Computed values

formula; system; method; remark; Zn 1s binding energy shift in the initial-state approximation, relative to the Zn mean in the pristine film [eV]; ΔEB(Zn 1s, initial state) with respect to the same site in the defect-free cell [eV]
underdense amorphous InGaZnO₄ of density 5.24 g/cm³; "Zn atom (bonded to 4 O; 2.98 Å from the defect) at interstitial H (charge -1; as a hydroxyl; nearest metals Ga at 2.6 Å, In at 2.7 Å, In at 2.7 Å, In at 2.9 Å and Zn at 3.0 Å)"; r2SCAN; "not checked against measurements; a learned potential made the glass; metals trap two of the electrons, and in HSE06 such forms are almost never as stable as charge +1; includes a lasting rearrangement of the glass; without the cell's charged background, about 0.2 eV higher per unit of positive charge; with the core hole its sign may differ"; 0.08; 0.04
amorphous In-Ga-Zn oxide (In:Ga:Zn = 1:1:4); "Zn atom (with a share of the trapped electrons; neighbours O at 1.97, 2.09 and 2.11 Å; nearest metal Zn at 2.42 Å; 1.53 Å from the defect) at an O vacancy holding one H (charge -1; as H on metal; the missing O was bonded to 4 Zn; nearest metals Zn at 1.5 Å, Zn at 1.7 Å, In at 2.1 Å, Zn at 2.7 Å and Zn at 3.3 Å)"; r2SCAN; "not checked against measurements; a learned potential made the glass; it may ionize in a larger cell; metals trap two of the electrons, and in HSE06 such forms are almost never as stable as charge +1; without the cell's charged background, about 0.2 eV higher per unit of positive charge; with the core hole its sign may differ"; 0.44; 0.24